Computed values

With rev-vdW-DF2, we obtain for Ru(CH3)(CO)2* dissociation into Ru(CH3)(CO)* and CO* on Ru(0001) (remark: this method missed its lab check) a forward barrier E_a,fwd, referenced to the adsorbed reactant of 0.30 eV.